Crystal & Space group & Case & Theory & S at carrier concentration 1e+18 cm⁻³ and T = 900 K [μV/K] & S at carrier concentration 1e+19 cm⁻³ and T = 900 K [μV/K] & S at carrier concentration 1e+20 cm⁻³ and T = 900 K [μV/K] & S at carrier concentration 1e+21 cm⁻³ and T = 900 K [μV/K] \\
\hline
SnO(SO4) & C2/c & electrons in the conduction band & r2SCAN + spin-orbit coupling & -578 & -381 & -193 & -63 \\